DFT results

amorphous In-Zn oxide (In:Zn = 5:1), In atom (bonded to 6 O; 3.35 Å from the defect) at an O vacancy holding two H (charge 0; as two H on metals; the missing O was bonded to 3 In; nearest metals In at 2.0 Å, In at 2.3 Å, In at 2.5 Å, Zn at 2.9 Å and In at 3.4 Å) by LAK on r²SCAN geometries (remark: such values missed their lab check, which had only other elements; a learned potential made the glass) → C_Q(¹¹⁵In) -157 MHz
amorphous In-Ga-Zn-O (In:Ga:Zn = 3:1:1), In atom (with a share of the trapped electrons; neighbours O at 2.15, 2.17, 2.23, 2.32 and 2.33 Å; nearest metal Ga at 3.03 Å; 1.99 Å from the defect) at an O vacancy with one H 2.2 Å away (charge -1; as H on metal; the missing O was bonded to 4 In; the metals nearest to the vacant site are In at 1.8 Å, In at 2.0 Å, In at 2.4 Å, In at 2.6 Å and In at 3.7 Å) by r2SCAN (remark: such values missed their lab check, which had only other elements; a learned potential made the glass; it may ionize in a larger cell; metals trap two of the electrons, and in HSE06 such forms are almost never as stable as charge +1) → C_Q(¹¹⁵In) 64 MHz, η (EFG) 0.53